Calculated properties

| compound | symmetry | case | method | calculated band gap [eV] |
|---|---|---|---|---|
| Ga2AlP3 | Imm2 | (0 1 0) surface, 17.5 Å thick film | PBE0@PBE | 2.52 |
| ordered Si0.25Ge0.75 | P-4m2 | - | DFT-r2SCAN | 0.56 |
| NaRuO2 | R-3m | (11-20) surface, 4.7 Å thick film | DFT-r2SCAN | 0.00 |
| GaAlSe3 | Cm | (0 1 0) surface, 5.7 Å thick film | HSE06@PBE | 1.84 |